Task: estimate the r2SCAN ΔSCF on r2SCAN+rVV10 geometries result for a surface O atom (bonded to H and Al, and to Nb of the adsorbate; donating 2 H bonds to O; 0.4 Å above the adsorbate-free surface's top heavy atom) beside intact adsorbed NbF5 on hydroxyl-terminated α-Al2O3(0001) at a bridging OH coverage of 15.3 nm⁻² (coverage 0.73 per nm²) (remark: its lab check passed, but had no case like this; a bond of the surface opens).
Answer: O 1s core ionization energy (relative to the vacuum level of the surface with no adsorbate, calibrated using one experimental peak) 536.37 eV, O 1s binding energy shift relative to the substrate peak 2.13 eV, O 1s core-level shift excluding final-state screening, relative to the same line of the substrate 1.97 eV and O 1s final-state shift vs. the substrate line 0.16 eV

Task: estimate the HSE06 (partly with r2SCAN force constants) + T-matrix and Boltzmann transport result for a Ga atom occupying a Be lattice site in wurtzite BeO (space group P6_3mc, #186) (charge +1, no free-carrier scattering, 1e20 defects/cm³, averaged over directions) (remark: the same calculation in r2SCAN missed its lab check on dopants that give free carriers; the defect's scattering is probably a little low).
Answer: reduction in lattice thermal conductivity at 300 K 52 % and extra thermal resistivity at T = 300 K 2.8 m K/kW

Task: estimate the RPBE//r2SCAN+rVV10 result for the etch step (*O)3SiBr + HF(g) + H2O(g) → (*O)2SiBrF + *OH + H2O(g) (HF breaking the Si-O back bond, with H2O as the proton's relay) on α-cristobalite SiO2(101) with 4.9 single silanols per nm² (1.63 nm² cell) (remark: r2SCAN+rVV10 missed its lab check on barriers).
Answer: forward barrier from the adsorbed state 1.63 eV, E(TS) − E(separated reactants) 0.87 eV and back-reaction barrier from an intermediate 0.26 eV

Q: What does transition-state theory on rev-vdW-DF2//r2SCAN+rVV10 give for RuO4 adsorbed on a full inhibitor layer of acetylacetone (enol) (bound by Hacac → C5H7O2* + ½ H2; 2.7 per nm²) on clean (111) surface of copper (1.48 nm² cell) (remark: not checked against measurements; the inhibitors move aside, over an unknown barrier; with estimated vibrations)?
A: The Arrhenius Ea for molecular desorption at 250 °C is 2.94 eV, the 150 °C rate constant for desorption as the intact molecule, as log10(k/s⁻¹) is -18.0, the 250 °C rate constant for desorption as the intact molecule, as log10(k/s⁻¹) is -11.3 and the 350 °C rate constant for desorption as the intact molecule, as log10(k/s⁻¹) is -6.7.

Task: estimate the optB88-vdW//rev-vdW-DF2 result for the reaction cyclo[C(CHCH3)CHCHCHCHCH]* + O* → cyclo[C(CHCH2)CHCHCHCHCH]* + OH* on Ru(0001) (remark: the same calculation in rev-vdW-DF2 missed its lab check).
Answer: activation barrier from reactants adsorbed at infinite separation 1.63 eV

Q: What does B2GP-PLYP-D3(BJ)//ωB97X-D3(BJ) give for gaseous Ir(acac)(CO)2 (name: (acetylacetonato)dicarbonyliridium) (remark: not checked against measurements)?
A: The ionization energy without geometry relaxation is 8.48 eV, the adiabatic ionisation potential (AIP) is 8.32 eV, the vertical electron affinity EA_v is 0.16 eV, the electron affinity E(optimized neutral) − E(optimized anion) is 0.51 eV and the anion vertical electron detachment energy (VEDE) is 0.69 eV.

Task: estimate the rev-vdW-DF2 result for NH/NiAl(110), clean surface (coverage 1.08 per nm², intact) (remark: the same calculation in r2SCAN+rVV10 missed its lab check).
Answer: adsorbate binding energy Eb (more negative = stronger binding) -4.89 eV

Task: estimate the transition-state theory on optB88-vdW//r2SCAN+rVV10 result for the reaction [C2H3O2]* + Hf(MeCp)2Me(OMe) → Me* + [C2H3O2]Hf(MeCp)2(OMe)* (Hf(MeCp)2Me(OMe) = methoxo(methyl)bis(methylcyclopentadienyl)hafnium) at a full inhibitor layer of acetic acid (bound by AcOH + OH* → C2H3O2* + H2O; 6.7 per nm²) on a-HfO2 (6.7 OH/nm²) (1.19 nm² cell, gas at 10 Pa) (remark: not checked against measurements; one patch of a glass that a learned potential made; other bonds change too; with estimated vibrations).
Answer: Arrhenius Ea of the reaction from the adsorbed state at 250 °C 1.98 eV, log k (base 10, k in s⁻¹) for the surface reaction from the adsorbed state at 250 °C -8.2, log10(k_rev/s⁻¹) at 250 °C 11.0 and log10 of the forward rate per site in s⁻¹ at 250 °C, ignoring the reverse reaction -12.9

Task: estimate the transition-state theory on optB88-vdW//r2SCAN+rVV10 result for the reaction HfCp2Cl2 → Hf(C5H5)2Cl* + Cl* (HfCp2Cl2 = dichlorobis(cyclopentadienyl)hafnium) at a full inhibitor layer of (dimethylamino)trimethylsilane (bound by SiMe3(NMe2) → SiC5H14N* + ½ H2; 2.0 per nm²) on bare W(110) (1.48 nm² cell, gas at 10 Pa) (remark: not checked against measurements; a product has no bond to the surface, and might desorb; its electronic state is in doubt; the inhibitors move aside, over an unknown barrier; the product can fall back, so it assumes a further step that takes 1 s; with estimated vibrations).
Answer: log10 of the net turnover frequency in s⁻¹ at 150 °C, neglecting competing reactions -11.4, log10 of the net turnover frequency in s⁻¹ at 250 °C, neglecting competing reactions -12.1 and log10 of the net turnover frequency in s⁻¹ at 350 °C, neglecting competing reactions -12.5

Q: What does a collision-limit estimate on ωB97M-V//PBE0-D3(BJ) give for the gas-phase reaction ZrBr(OMe)3 → ZrBr(OMe)2 + OMe (remark: not checked against measurements)?
A: The log10(k∞,max/s⁻¹) at 200 °C is -32.5, the log10(k∞,max/s⁻¹) at 300 °C is -23.4 and the log10(k∞,max/s⁻¹) at 400 °C is -17.0.

Q: What does r2SCAN give for an In atom (bonded to 6 O; 2.65 Å from the defect) at interstitial H (charge +1; as a hydroxyl; nearest metals Zn at 2.6 Å, In at 2.6 Å, In at 2.7 Å, Ga at 3.3 Å and Ga at 3.6 Å) in low-density a-InGaZnO4 model with ρ = 4.75 g·cm⁻³ (remark: not checked against measurements; a learned potential made the glass; includes a lasting rearrangement of the glass; without the cell's charged background, about 0.2 eV higher per unit of positive charge; with the core hole its sign may differ)?
A: The initial-state In 1s core-level binding energy shift relative to the In average in the defect-free film is 0.04 eV and the initial-state ΔBE(In 1s) vs. the same atom without the defect is 0.17 eV.

Q: What does RPBE//rev-vdW-DF2 give for atomic I overlayer on the Si-terminated (112) plane of WSi2 with tetragonal crystal structure (1.24 nm² cell) (remark: not checked against measurements)?
A: The adlayer formation energy per adsorbate at 0.8/nm², with gas-phase I2 as the reference state is -1.35 eV, the adlayer formation energy per adsorbate at 1.6/nm², with gas-phase I2 as the reference state is -1.33 eV, the adlayer formation energy per adsorbate at 3.2/nm², with gas-phase I2 as the reference state is -1.28 eV and the adlayer formation energy per adsorbate at 4.8/nm², with gas-phase I2 as the reference state is -1.20 eV.

Task: estimate the r2SCAN with half a core hole result for an O atom (neighbours Ga at 1.82 Å (which has 4 O), Ga at 1.92 Å (5 O), Zn at 1.92 Å (4 O)) in amorphous multicomponent oxide with In, Ga and Zn cations in a mole ratio of 2:1:2 (defect-free, quenched sample 1, 1 eV broadening, energy scale calibrated to ZnO's measured peak) (remark: not checked against measurements; a learned potential made the glass).
Answer: oxygen K-edge photoabsorption cross section at peak 1 of 2 1.16 Mb and maximum cross-section σ_max of O K-edge absorption peak 2 of 2 1.16 Mb

Q: What does transition-state theory on r2SCAN+rVV10 give for the reaction Si-O + NH3 → Si-NH2 + H-O of one molecule with one Si-O bond in amorphous phosphosilicate with a 1:8 phosphorus-to-silicon atom ratio (represented by Si32P4O74) (at one 1.62 Å bond picked as typical, with the attacked Si bonded to 4 O, and the leaving O to 2 Si at an angle of 131° to the bond) (remark: not checked against measurements; the glass is a bond-switching model; no tunnelling or back reaction)?
A: The lg A at 25 °C (prefactor A in s⁻¹, incl. ZPVE contribution) is 11.8, the log₁₀ of the elementary-step rate constant in s⁻¹ once the molecule has reached the bond, at 400 °C is -2.7, the log10 of the reaction rate per bond in s⁻¹ at 400 °C, in equilibrium with the gas at 1 bar is -8.1, the lg A at 400 °C (prefactor A in s⁻¹, incl. ZPVE contribution) is 11.4, the log₁₀ of the elementary-step rate constant in s⁻¹ once the molecule has reached the bond, at 900 °C is 3.2 and the log10 of the reaction rate per bond in s⁻¹ at 900 °C, in equilibrium with the gas at 1 bar is -2.8.

Q: What does r2SCAN molecular dynamics give for a recoiling Si atom in Si3N4 (β-Si3N4 structure, bonded to 4 N, 182-atom cell at 0 K, kicked along [-0.11 -0.13 0.24 1], 23° from pointing at a bonded neighbour, on a line that passes 0.7 Å from the N atom 1.6 Å ahead, one trajectory after a recoil of 56.3 eV)?
A: The time of maximum E_pot is 47.6 fs, the distance of the primary knock-on atom (PKA) from its initial position when the potential energy is highest is 2.27 angstrom, the shortest N-N interatomic distance in the supercell during the trajectory is 1.35 angstrom, the minimum N–Si pair separation r_min attained in the simulation box is 1.15 angstrom and the shortest Si-Si interatomic distance in the supercell during the trajectory is 1.71 angstrom.

Task: estimate the r2SCAN+rVV10 result for the reaction Si-H* + RuCpEt(CO)2 → Si-Et* + RuH(C5H5)(CO)2 (RuCpEt(CO)2 = dicarbonyl(cyclopentadienyl)(ethyl)ruthenium) on H/Si(100)-(2×1) at one H per dimer atom (1.18 nm² cell) (remark: this method missed its lab check on barriers; a lower path may exist).
Answer: activation energy Ea referenced to the adsorbed state 2.08 eV and apparent barrier (transition state vs. separated reactants) 1.57 eV

Q: What does RPBE give for the fcc Au Σ17 [1-10](223) symmetric tilt GB (remark: not checked against measurements; the work of separation may be too high)?
A: The W_sep is 0.92 J/m^2.

Q: What does RPBE on r2SCAN geometries give for an extra Cu atom in amorphous Ni50Zr50 (relaxed from the largest voids, mean over sites) (remark: the same calculation in r2SCAN missed its lab check; a learned potential made the glass; single hops understate the barrier to diffusion)?
A: The Em of the easiest single hop is 0.67 eV.

Q: What does r2SCAN+rVV10 give for a single Cu adatom on a single pseudomorphic layer of Ta on Mo(110) (remark: the added element's arrangement is assumed)?
A: The closest Ta separation at the diffusion saddle point (lowest-barrier hop) is 2.52 angstrom, the adatom z coordinate at the saddle point of the easiest hop, with the clean surface's topmost atom at z = 0 is 2.07 angstrom, the Bader charge at the transition state of the lowest-barrier hop is -0.36 e and the size of the adatom's Hirshfeld spin moment at the activated state of the easiest hop is 0.00 μ_B.

Q: What does harmonic transition-state theory on rev-vdW-DF2 give for the reaction chain-C6* → 2 CCC* on Si-terminated NiSi2(111) (chain-C6: a chain of bare carbon atoms) (remark: this method missed its lab check on barriers; a much lower path may exist)?
A: The log10 of the reverse rate coefficient in s⁻¹ per surface site at 300 °C, for unit coverages of the reacting species is 4.9.

Task: estimate the r2SCAN-D4//ωB97X-D3(BJ) result for the electron-induced cleavage of a free YI2(OH) molecule into neutral YI2, the OH⁺ fragment ion and 2 outgoing electrons (remark: not checked against measurements).
Answer: thermochemical threshold at 0 K 18.55 eV

Task: estimate the rev-vdW-DF2 result for B2 adsorbed on the Si-terminated (112) surface of tetragonal MoSi2.
Answer: shortest interfacial B–Si bond, adsorbate B to surface Si 1.92 angstrom, shortest interfacial B–Mo bond, adsorbate B to surface Mo 2.34 angstrom and B–B bond length in the adsorbate 1.58 angstrom

Task: estimate the PBEsol result for rock salt ZrN (r2SCAN structure).
Answer: ρ₀λ figure of merit in the constant-mean-free-path approximation 6.68 ×10⁻¹⁶ Ω m²

Task: estimate the PBEsol + a wind-force scattering model result for the jump of one host Zr atom into a neighboring Zr vacancy in Al3Zr (space group I4/mmm) (4 Å jump with fractional vector 0, -1, 0, D023 structure) (remark: the same calculation in r2SCAN missed its lab check; may depend on the cell's size; the crystal distorts easily, so it may depend on the cell; another atom leaves its site on the way; its sign is often wrong in transition metals; the jump passes through an intermediate minimum).
Answer: electron-wind coefficient K = Z*_wind ρ for current along the jump (negative for a push along the electron flow) -346 μΩ-cm

Q: What does PBE0-D3(BJ)//ωB97X-D3(BJ) give for the gas-phase dissociative electron attachment e⁻ + SiH2(NHMe2) → SiH2⁻ + HNMe2 (remark: not checked against measurements)?
A: The thermochemical threshold at 0 K is 0.27 eV.

Q: What does r2SCAN give for the O atom (of those within 4 Å) whose 1s level changes most at an O vacancy holding two H (charge 0) in amorphous multicomponent oxide with In, Ga and Zn cations in a mole ratio of 2:1:1 (remark: such values missed their lab check; a learned potential made the glass; some sites include a lasting rearrangement of the glass)?
A: The average magnitude of C_Q = e²qQ/h for ¹⁷O across 6 sites is 2.51 MHz, the minimum magnitude of the ¹⁷O quadrupolar coupling constant C_Q over 6 sites is 1.51 MHz, the maximum magnitude of the ¹⁷O quadrupolar coupling constant C_Q over 6 sites is 3.51 MHz and the standard deviation (1σ) of the magnitude of the ¹⁷O quadrupolar coupling constant C_Q over 6 sites is 0.65 MHz.

Q: What does HSE06 on r2SCAN geometries give for SiGe (F-43m) with N on 6.25% of the Si sites (1.5×10²¹ cm⁻³) (ordered alloy, periodic array of neutral dopants, at the undoped r2SCAN lattice, no spin-orbit coupling) (remark: not checked against measurements; its carriers are neither clearly free nor bound; the conduction band edge is ill-defined)?
A: The doping-induced shift of the lowest sublevel of the split Ec (minority spin, ↓) is -0.339 eV, the minority-spin CB edge spectral weight in the lowest split component is 28 %, the dopant-induced shift ΔE of the second-lowest sublevel of the minority-spin conduction-band edge is 0.178 eV and the spectral weight of the second-lowest minority-spin level derived from the conduction-band edge is 68 %.

Task: estimate the r2SCAN + T-matrix and Boltzmann transport result for an In atom occupying a C lattice site in 4H-SiC (4H polytype, hexagonal (h) C site, charge +1, 2 unpaired electrons, no free-carrier scattering, 1e20 defects/cm³) (remark: this method missed its lab check on dopants that give free carriers; the defect's scattering is probably a little low; leaves out scattering by the defect's spin or reorientation).
Answer: κ_lat perpendicular to c at 300 K 122 W m-1 K-1 and c-axis lattice thermal conductivity κL at 300 K 113 W m-1 K-1

Task: estimate the harmonic transition-state theory on RPBE//rev-vdW-DF2 result for the reaction Ir(cyclo[CCH2CH2CHCHCH2CH2CH])(MeCp)* → Ir(MeCp)* + cyclo[CCH2CH2CHCHCH2CH2CH]* on Ir(211).
Answer: 200 °C forward rate constant, log10(k/s⁻¹) 12.4, 300 °C forward rate constant, log10(k/s⁻¹) 12.5, 400 °C forward rate constant, log10(k/s⁻¹) 12.5 and log10 of the reverse rate coefficient in s⁻¹ per surface site at 300 °C, for unit coverages of the reacting species 3.6

Q: What does scalar-relativistic r2SCAN give for an isolated pair of neutral Be and I atoms (lowest electronic state found)?
A: The energy difference ΔE between the second-lowest and lowest electronic configurations found at a separation of 0.15 Å is 0.95 eV, the energy difference ΔE between the second-lowest and lowest electronic configurations found at a separation of 0.2 Å is 0.02 eV, the energy difference ΔE between the second-lowest and lowest electronic configurations found at a separation of 0.25 Å is 0.61 eV, the energy difference ΔE between the second-lowest and lowest electronic configurations found at a separation of 0.35 Å is 0.51 eV, the energy difference ΔE between the second-lowest and lowest electronic configurations found at a separation of 0.6 Å is 0.89 eV and the energy difference ΔE between the second-lowest and lowest electronic configurations found at a separation of 0.7 Å is 0.64 eV.

Task: estimate the harmonic transition-state theory on RPBE//rev-vdW-DF2 result for the elementary step SiCl2SiCl3* → SiCl3* + SiCl2* on NiSi(111) with mixed Ni/Si termination (remark: an earlier saddle may be higher).
Answer: 200 °C forward rate constant, log10(k/s⁻¹) 2.7, 300 °C forward rate constant, log10(k/s⁻¹) 4.3, 400 °C forward rate constant, log10(k/s⁻¹) 5.5 and log10 of the reverse rate coefficient in s⁻¹ per surface site at 300 °C, for unit coverages of the reacting species -2.4

Task: estimate the HSE06 result for Ge_Ga in free-standing monolayer GaSe (remark: such sites, shapes and spins missed their lab check).
Answer: net magnetic moment from spin at q = -1 0.0 μ_B, d(Ge–Se) to the nearest neighbour at q = -1 2.53 angstrom and Bader charge of Ge for the defect in charge state -1 0.50 e